According to DFT-PBEsol, Pd substituting for Ni (12-fold site) in MgNi3 [P-4m2] (11.1% Pd) has a density of states within about 0.4 eV of the Fermi level of 1.145 states/eV per atom.